First-principles data

Cd₃HgSe₂Te₂ (space group Amm2) by r²SCAN → calculated density 6.153 g/cm^3, ⟨dNN⟩ 2.719 Å, lattice constant a 4.507 Å, lattice parameter b 9.001 Å, c 12.65 Å, mean distance d_avg of the 4 nearest atoms from the Hg site 2.764 Å